Calculated properties

[r2SCAN+rVV10] LiTlAg2Br6 (R3): energy separation ΔE to the next valence band = 0.00 eV